DFT results

DFT (PBEsol) predicts that antipolar o-HfO$_2$ (Pbca) with Sn substituted at 6.25% of the cation sites (epitaxially strained to the (111) plane of the polar phase at +2% biaxial strain, in its own lowest-energy orientation, single Hf$_{30}$Sn$_2$O$_{64}$ SQS) (remark: not checked against measurements) has a shortest edge of the pseudocubic cell of 5.046 Å, a middle edge of the pseudocubic cell of 5.085 Å and a longest edge of the pseudocubic cell of 5.265 Å.